Computed values

MgZn₇Se₈ in F4̄3m, Bᵢ center, ordered alloy by DD-RSH-CAM (remark: the guest may have taken a host atom's site) => shortest B–Se bond length, q = +3 2.08 Å